Computed values

α-Sr3P2O8 (+1.6% (0001) biaxial strain) was studied in LDA, where its average electron effective mass equals 0.45 m0.

Zn3SSe2 (I-4m2, no. 119) ([001] axis strained uniaxially by -1%) was studied in PBEsol, where its E(ε) − E(0) equals 0.377 meV atom⁻¹ and its axial stress under uniaxial loading (tensile positive) equals -0.503 GPa.

Within PBEsol, Zn3Mn (Pm-3m, no. 221) (remark: not the ground state) is found to have a minimum optical phonon frequency ω_min at the Γ point (imaginary modes negative) of 156.2 cm⁻¹.

ordered Ta0.5Nb0.5WS2Se2 (P-6m2, no. 187) was studied in LDA, where its atomic volume equals 18.9 Å3/atom.

Within rigid-ion Morse (force field), manganese(II) titanate-II (-1.5% (0001) biaxial strain) is found to have an E(ε) − E(0) of 5.686 meV atom⁻¹ and an average in-plane normal stress (+ tensile, − compressive) of -5.703 GPa.

Within PBEsol, AlPt2 (I4/mmm) is found to have a mass density of 15.96 g/cm³, an average distance from each atom to its closest neighbor of 2.590 Å, a cell length a of 2.844 Å, a c lattice constant of 10.73 Å and a mean bond length between the Pt site and its 14 nearest neighbours of 2.884 Å.

Within r²SCAN, HfTaC2 (Cm) (-3% biaxial strain in the (001) plane, other dimensions held) is found to have an average distance from each atom to its closest neighbor of 2.198 Å, a shortest Hf–neighbor distance in the first coordination shell of 2.198 Å and a longest center-to-vertex distance in the Hf coordination polyhedron of 2.285 Å.

Within GW (G₀W₀@PBE), Li2ClF (P4/mmm) is found to have a computed bandgap energy of 9.73 eV.

Within PBEsol, CoNi3O4 (P2/m, no. 10) ([100] axis strained uniaxially by +1.5%) is found to have a magnetic moment per atom of 0.12 Bohr magnetons per atom.

Within PBE, MnCrGa2 (Fm-3m, no. 225) is found to have an atomic volume of 13.5 Å3/atom.

AgCu2Al3 (P2/m, no. 10) (strained +1.5% in shear between [100] and [010]) was studied in r²SCAN, where its average distance from each atom to its closest neighbor equals 2.601 Å, its shortest Ag–neighbor distance in the first coordination shell equals 2.634 Å and its longest center-to-vertex distance in the Ag coordination polyhedron equals 2.841 Å.

Within PBE, HfZr2VN4 (Pmm2) (+2.4% uniaxial strain along [010]) is found to have a cell length a of 3.168 Å, a length of lattice vector b of 4.624 Å, a c lattice constant of 6.308 Å, a mass density of 8.409 g/cm³, an average distance from each atom to its closest neighbor of 2.207 Å and a shortest Hf–neighbor distance in the first coordination shell of 2.179 Å.